| compound | space group | method | result |
|---|---|---|---|
| Mg4CdS5 | P63/mmc | DFT-HSE06 | calculated least direct gap 3.75 eV; calculated band gap with spin-orbit coupling 3.50 eV |
| RbY3(CN2)5 | C2/c | DFT-HSE06 | calculated least direct gap 4.45 eV |
| cubic NaBaAgSiO4 | P2_13, No. 198 | DFT-HSE06 | calculated least direct gap 3.62 eV; calculated band gap with spin-orbit coupling 3.56 eV |
| trigonal LiMgScTe3 | P-31m, No. 162 | DFT-HSE06 | calculated least direct gap 1.73 eV |